DFT results

When BaSrTiSnO6 (space group F-43m) is calculated with PBE0 (remark: doubtful: it includes the strain energy of another functional's geometry), the energy of mixing ΔE_mix (reference states: Ba2TiSnO6 and Sr2TiSnO6, both in space group Fm-3m) is 6.165 meV atom⁻¹.